gaseous SnH2(NMe2), name: (dimethylamido)dihydridotin by G0W0@ωB97X-D3(BJ)//ωB97X-D3(BJ) (remark: not checked against measurements) → binding energy of occupied level 13 (counted from the highest, with levels of like energy grouped) 15.5 eV, binding energy of occupied level 14 (counted from the highest, with levels of like energy grouped) 16.7 eV, binding energy of occupied level 15 (counted from the highest, with levels of like energy grouped) 17.0 eV, binding energy of occupied level 16 (counted from the highest, with levels of like energy grouped) 20.2 eV, binding energy of occupied level 17 (counted from the highest, with levels of like energy grouped) 23.0 eV, binding energy of occupied level 18 (counted from the highest, with levels of like energy grouped) 27.4 eV
clean InAs(110) surface, etch step CH3F(g) → CH3 (on 1 As) + F (on 1 In) (CH3F breaking its C-F bond), 1.57 nm² slab model by HSE06-D3(BJ)//r²SCAN+rVV10 (remark: not checked against measurements) → adsorption energy before reaction (negative if bound) -0.40 eV, reaction energy (from the separated reactants to the product) -1.17 eV
amorphous In-Zn-O with In:Zn = 1:2, In atom (bonded to 5 O; 2.65 Å from the defect) at an O vacancy holding two H (charge +2; as one H on metal and a hydroxyl; the missing O was bonded to 2 In and 2 Zn; nearest metals In at 2.1 Å, Zn at 2.1 Å, Zn at 2.4 Å, In at 2.8 Å and Zn at 3.0 Å) by HSE06 on r²SCAN geometries (remark: such values missed their lab check, which had only other elements; a learned potential made the glass) → quadrupole coupling C_Q of ¹¹⁵In -304 MHz
hexagonal gallium nitride (P63mc), (10-10) cleavage through a layer of interstitial H, WZ phase, H coverage of the plane 3.02 nm⁻² = 1 per 2 primitive surface cells, cell charge q = 0, interlayer distance at the cut 1.84 Å, both surfaces Ga–N terminated by r²SCAN+rVV10 on r²SCAN geometries (remark: not checked against measurements) → change in the relaxed work of separation per H atom (its segregation energy from the crystal to the new surface, negative if it embrittles) -3.55 eV, relative change in the relaxed work of separation (from the pure crystal's) -41.7 %, relaxed work of separation (both faces together) 2.41 J/m²
bare α-Al2O3(0001), surface Al atom (bonded to 3 O, and to C and Co of the adsorbate; 0.5 Å above the adsorbate-free surface's top heavy atom) beside intact adsorbed dicobalt hexacarbonyl tert-butylacetylene, coverage 0.73 per nm² by r²SCAN on r²SCAN+rVV10 geometries (remark: a bond of the surface opens) → Bader charge of Al (ground state) 2.46 e, Bader charge of Al (with the core hole, counting its charge) 2.76 e
missing In atom near the Al2O3/InP(001) interface, In-terminated on the InP side, interface 1 (Al2O3 on the upper cation-terminated (001) face of InP), 1.2 Å into InP, bonded to 2 O + 2 P by HSE (remark: one site in one model; shallow levels aren't counted; the defect moves or rebonds away from this site; includes a wider rearrangement of the stack; a charge may be bound only by the small cell) → stable charge with the Fermi level at the VBM of InP 3 e, stable charge with the Fermi level at the CBM of InP -1 e
c-indium oxide, Sc substituting for In, In site with C2 symmetry, charge state +2, free-carrier scattering neglected by HSE06 (partly with r²SCAN force constants) + T-matrix and Boltzmann transport (remark: the same calculation in r2SCAN missed its lab check on dopants that give free carriers; the defect's scattering is probably a little low) → lattice thermal conductivity at 300 K (1e17 defects/cm³) 12.8 W/(m K), lattice thermal conductivity at 300 K (1e18 defects/cm³) 12.7 W/(m K), lattice thermal conductivity at 300 K (1e19 defects/cm³) 12.6 W/(m K), lattice thermal conductivity at 300 K (1e20 defects/cm³) 11.4 W/(m K), lattice thermal conductivity at 300 K (1e21 defects/cm³) 7.52 W/(m K)
tetragonal iridium oxide (P42/mnm), rutile-type, [001] uniaxial tension, all other stress components relaxed by r²SCAN (remark: this method missed its lab check; run without spin, though a magnetic state lies lower at the highest stress; in r2SCAN an instability sets in before the peak) → ideal tensile strength (first peak of the true stress) 65.1 GPa, ratio of the ideal strength to the Young's modulus 0.124
cubic yttrium oxide (Ia-3), bixbyite, sheared along [100] on (011) planes, other stresses held at zero by r²SCAN (remark: this method missed its lab check; earlier instabilities weren't tested) → ideal shear strength (first peak of the true stress) 14.1 GPa
polar orthorhombic HfO2 (space group 29) with cation-site Gd at 6.25% and compensating O vacancies on 1.56% of the O sublattice, +2% biaxial strain relative to the polar phase's (111) plane, lowest-energy orientation for this phase, one Hf30Gd2O63 SQS cell by r²SCAN (remark: not checked against measurements) → shortest edge of the pseudocubic cell 5.095 Å, middle edge of the pseudocubic cell 5.123 Å, longest edge of the pseudocubic cell 5.312 Å
NH2/NH-terminated β-Si3N4(0001) (6.0 and 6.0 nm⁻², respectively), reaction N-H* + N-AlMe(OiPr)* → (N)2Al(OiPr)* + CH4 (later ligand exchange; following N-H* + AlMe2(OiPr) → N-AlMe(OiPr)* + CH4; the grafted Al is bonded to one N and two NH2 of the surface), lateral cell size 1.50 nm² by transition-state theory on RPBE//r²SCAN+rVV10 (remark: r2SCAN+rVV10 missed its lab check on barriers; a higher saddle may lie on the way; other bonds change too) → log10 of the rate constant of crossing the barrier in s⁻¹ (100 °C) 3.8, log10 of the rate constant of crossing the barrier in s⁻¹ (200 °C) 5.8, log10 of the rate constant of crossing the barrier in s⁻¹ (300 °C) 7.1, log10 of the rate constant of crossing the barrier in s⁻¹ (400 °C) 8.0
α-cristobalite SiO2(101) with 4.9 single silanols per nm², band of the O-H stretch of OH bonded to La (2 modes per cell) at the reacting site before the step La-O-H* + Hf(NMe2)4 → La-O-Hf(NMe2)3* + HNMe2 (earlier: LaCp3 binds at O-H and loses Cp as CpH, then H2O replaces the grafted group's Cp with OH, releasing CpH (twice)), 1.6 nm² cell by rev-vdW-DF2 (remark: not checked against measurements; other bonds also changed, which the equation doesn't show) → infrared intensity (per cell, field normal to the surface) 49 km/mol